r2SCAN meta-GGA run on Ru2AlSi [No. 225], (331) surface plane finished: E_vac − EF = 4.57 eV
r2SCAN meta-GGA run on Zr6Ti2Re [No. 12], (31-1) surface plane finished: E_vac − EF = 3.85 eV
r2SCAN meta-GGA run on V2Mn5Co2Al3 [No. 107], (100) surface plane finished: E_vac − EF = 4.66 eV
r2SCAN meta-GGA run on MnIrSn [Cmcm], (011) surface finished: E_vac − EF = 4.15 eV
r2SCAN meta-GGA run on Nb3Mo2B12 [No. 166], (0001) surface plane finished: E_vac − EF = 4.10 eV
r2SCAN+rVV10 run on NiPdP4 [No. 2], (100) surface plane, no spin finished: E_vac − EF = 5.29 eV
r2SCAN+rVV10 run on Cs2In2Sb2I [No. 139], (105) surface plane finished: E_vac − EF = 3.41 eV
r2SCAN meta-GGA run on CuMnS2 [No. 122], (100) surface plane finished: E_vac − EF = 5.95 eV
r2SCAN meta-GGA run on ScAlGe [Cmcm], (130) surface finished: E_vac − EF = 4.15 eV
r2SCAN+rVV10 run on Ti6Ru5OsP6 [No. 38], (120) surface plane finished: E_vac − EF = 4.30 eV
r2SCAN+rVV10 run on Sr2Ag2Hg2Nb3O10 [Cmmm], (010) surface finished: E_vac − EF = 4.15 eV
r2SCAN meta-GGA run on TaCoNiB2 [No. 119], (110) surface plane, no spin finished: E_vac − EF = 4.35 eV
r2SCAN meta-GGA run on HfS [No. 194], (10-11) surface plane finished: E_vac − EF = 3.91 eV
r2SCAN meta-GGA run on Mo2P [P-62m], (30-32) surface finished: E_vac − EF = 4.32 eV
r2SCAN meta-GGA run on Co3P [No. 63], (021) surface plane finished: E_vac − EF = 4.07 eV
r2SCAN+rVV10 run on Cs2BaIr [No. 63], (010) surface plane finished: E_vac − EF = 2.40 eV
r2SCAN meta-GGA run on K5Te [No. 59], (012) surface plane finished: E_vac − EF = 2.24 eV
r2SCAN meta-GGA run on LuMgZn2 [No. 225], (111) surface plane finished: E_vac − EF = 3.89 eV
r2SCAN meta-GGA run on Zr6N5 [No. 166], (01-18) surface plane finished: E_vac − EF = 2.67 eV
r2SCAN meta-GGA run on Mg5In2Ga [I4/mcm], (001) surface finished: E_vac − EF = 3.78 eV
r2SCAN meta-GGA run on D019 Fe3Sn [P63/mmc], (0001) surface finished: E_vac − EF = 4.53 eV
r2SCAN meta-GGA run on LuTaP2 [No. 194], (11-28) surface plane finished: E_vac − EF = 3.51 eV
r2SCAN+rVV10 run on ZrNiAl2 [No. 63], (010) surface plane, no spin finished: E_vac − EF = 3.63 eV
r2SCAN+rVV10 run on PaOs3B [No. 187], (11-20) surface plane finished: E_vac − EF = 4.44 eV
r2SCAN meta-GGA run on Y3NiRh2 [P-3m1], (10-10) surface, no spin finished: E_vac − EF = 3.06 eV
r2SCAN meta-GGA run on Cu7Be6 [No. 139], (001) surface plane finished: E_vac − EF = 4.52 eV
r2SCAN meta-GGA run on Y2Zr3Rh2 [C2/c], (111) surface finished: E_vac − EF = 2.91 eV
r2SCAN meta-GGA run on KZrS2 [No. 166], (10-17) surface plane finished: E_vac − EF = 2.00 eV
r2SCAN+U run on Y4Ni3ZrO14 [No. 166], (11-20) surface plane, no spin finished: E_vac − EF = 3.49 eV
r2SCAN+D4 run on PtTe [No. 166], (0001) surface plane finished: E_vac − EF = 4.72 eV
r2SCAN+rVV10 run on ThRu3C [No. 221], (221) surface plane finished: E_vac − EF = 3.97 eV
r2SCAN meta-GGA run on Ti2V8O15 [No. 15], (001) surface plane finished: E_vac − EF = 3.80 eV